Calculated properties

compound, symmetry, case, measured, method, remark, result
Ni₂Sc₂Zn, -, "(010)-oriented film, approximately 8 Å thick, indexed in the unit cell of the ordered structure", -, optPBE-vdW, -, N(E) within ~0.2 eV of E_F 0.961 states/eV per atom
SbSeCl, P3m1, "sheet, 2 layers", -, HSE12, doubtful, electron affinity (EA) 4.20 eV
CsHgBrI2, P21/m, "(010) surface, 10.1 Å film", -, v2-sregTM, -, ionisation energy 6.11 eV
Heusler Co2MnGa, Fm-3m, -, "ordered moment = 3 μB (L21, for Mn)", GGA-PBEsol, -, N(E) within ~0.4 eV of E_F 0.711 states/eV per atom; DOS spin polarization near E_F 56.77 %; maximum atom-resolved spin moment 2.627 μ_B
B₄NbTi₂, Immm, -, -, HSE12+SOC, -, N(E) within ~0.2 eV of E_F 0.202 states/eV per atom
tolovkite (IrSbS), P213, "(001) surface, 9.0 Å film", -, HISS, -, computed direct band gap 1.182 eV
GaAl3Sb4, P3m1, -, -, r²SCAN, -, unit-cell edge length a 4.352 angstrom; c-axis lattice parameter 14.34 angstrom
In₆P₅Sb, P3m1, "neutral indium vacancy (site 4 of 6), 36-atom supercell, referenced to the pure elements", -, GGA-PBEsol, -, formation energy 4.01 eV
F₂K₂O₅P₂, C2/c, "cesium at the potassium position, 1 in every 8 substituted", -, SCAN+rVV10, doubtful: it includes the strain energy of another functional's geometry, substitution energy 0.25 eV
Y3Ag2In, P4/mmm, "(101) surface, 3.4 Å film", -, DFT-LDA, -, N(E) within ~0.2 eV of E_F 1.417 states/eV per atom
half-Heusler CuMgSb, F4̄3m, "silver at the magnesium position, Ag doping level: 12.5%", -, DFT-LDA, -, N(E) within ~0.4 eV of E_F 0.189 states/eV per atom
tungsten dichloride dioxide, Cc, -, -, HSE12s, -, electron band mass 0.70 m0
Ga₄MoVZr, I4̄m2, -, -, WC, -, N(E) within ~0.4 eV of E_F 0.534 states/eV per atom
CuHfS₃Tl, Cmcm, "nitrogen at the sulfur position (3-fold site), 1 in every 18 substituted", -, r²SCAN, -, unit-cell edge length a 3.665 angstrom; lattice constant b 14.29 angstrom; c-axis lattice parameter 9.768 angstrom; mean dopant–neighbour distance over the 3 closest atoms 2.005 angstrom; relative variation of the volume per atom -0.716 %
CoHfSi, P4/nmm, "neutral silicon on the cobalt site, cell size N_atoms = 24", -, TM, -, N(E) within ~0.4 eV of E_F 0.554 states/eV per atom
MgZrPdAg, F-43m, "neutral Ag-on-Zr antisite, 32-atom cell", -, HSE12, -, N(E) within ~0.4 eV of E_F 0.486 states/eV per atom
neptunium diarsenide, P4/nmm, -, "ordered moment = 1.45 μB (ZrSiS type, for Np)", r²SCAN, -, N(E) within ~0.4 eV of E_F 0.678 states/eV per atom; DOS spin polarization near E_F 47.41 %; maximum atom-resolved spin moment 3.084 μ_B
Ge₃Ni₂Pd₂Ru₄Si₅, Cm, -, -, r²SCAN, -, mean bond length at the Ge site for 6-fold coordination 2.483 angstrom; mean bond length at the Si site for 6-fold coordination 2.457 angstrom
W2PdPt5, C222, -, -, GGA-PBEsol, -, N(E) within ~0.4 eV of E_F 0.651 states/eV per atom; excess enthalpy over a mechanical mixture of I4/mmm WPd₃ and I4/mmm WPt₃ -11.22 meV/atom
Sc3P2, Pnma, "(010) surface, 3.7 Å film", -, WC, doubtful: it includes the strain energy of another functional's geometry, surface energy σ 1.78 J/m²
chalcopyrite magnesium germanium phosphide, -, "manganese at the magnesium position, 1 in every 8 substituted", -, GGA-PBEsol, -, net spin magnetisation per cell 5.001 μ_B; maximum atom-resolved spin moment 3.915 μ_B
GeHf₂NiSi, C2/m, "(010) face, 5.8 Å thick film", -, HSE, doubtful: it includes the strain energy of another functional's geometry, surface energy σ 2.44 J/m²
K4SnO4, P-1, "Ca substituting for K (site 4 of 4), 1 in 16", -, r²SCAN, -, substitution energy -1.02 eV
NbS₃Te₃W₂, Cm, "atomically thin sheet, 3 layers thick", -, HSE, -, computed E_g 0.00 eV